Calculated properties

Sr₃Ag₂Ga₇ (No. 12), V_Ga⁰ defect (site 1 of 3), 36 atoms/cell / AM05 / density of states within about 0.4 eV of the Fermi level: 0.416 states/eV per atom
TiMoSiGe (No. 25), As_Ge defect, substitution level 1/8 / HSE06 / density of states within about 0.4 eV of the Fermi level: 0.445 states/eV per atom